Simulation summary

crystal & space group & system & theory & remark & result \\
\hline
CoPt3 & I4/mmm & (100) surface, 7.6 Å film & DFT (r2SCAN) & - & work function 5.25 eV \\
3R-AgAlO$_{2}$ & - & - & HSE06+BSE & - & reflectance at 589 nm 18.19 %; refractive index at 589 nm 2.487 \\
Ti$_{2}$S$_{3}$ & R$\bar{3}$, #148 & Co substitutional on Ti (site 2 of 3), substituted fraction x = 1/12 & HSE12s & doubtful & net spin moment of the cell 1 μB \\
Zn3In & Cmcm & (110) surface, 9.7 Å film & DFT (LDA) & doubtful: it includes the strain energy of another functional's geometry & surface energy 0.77 J/m2 \\
Ta$_{4}$Ga$_{2}$N & Pbam, #55 & (100) surface plane, 7.2 Å thick film & r²SCAN+SOC & - & density of states within about 0.2 eV of the Fermi level 0.615 states/eV per atom \\
BaNi$_{2}$As$_{2}$O$_{8}$ & R$\bar{3}$, #148 & Al substitutional on Ni, substituted fraction x = 1/8 & DFT-PBEsol & - & net spin moment of the cell 13 μB; largest spin moment on one atom 1.512 μB \\
Ba$_{3}$Pd$_{2}$Ga$_{2}$ & Immm, #71 & - & WC & doubtful: it includes the strain energy of another functional's geometry & formation energy -0.58 eV/atom \\
W$_{5}$Ir$_{4}$Ni & P4/mmm, #123 & (101) surface plane, 10.8 Å thick film & DFT-PBEsol & - & surface energy 3.58 J/m2 \\
Ba$_{6}$Ni$_{5}$O$_{15}$ & R32, #155 & Y substitutional on Ba (8-fold site), substituted fraction x = 1/6 & LDA+U & - & net spin moment of the cell 5 μB; largest spin moment on one atom 1.772 μB \\
FrGaP & Immm, #71 & - & DFT (r2SCAN) & - & density of states within about 0.2 eV of the Fermi level 0.215 states/eV per atom \\
Mg$_{2}$TaN$_{3}$ & Cmc2$_{1}$, #36 & (100) surface plane, 5.1 Å thick film & hybrid DFT (HSE06) & - & electron affinity 1.89 eV \\
Ca2Cu2AsSb & P-6m2 & - & DFT-PBEsol & - & density of states within about 0.2 eV of the Fermi level 0.197 states/eV per atom; shear modulus (Hill average) 39.92 GPa; Young's modulus (Hill average) 98.99 GPa; elastic constant C11 155.8 GPa; elastic constant C12 55.41 GPa; elastic constant C13 32.69 GPa \\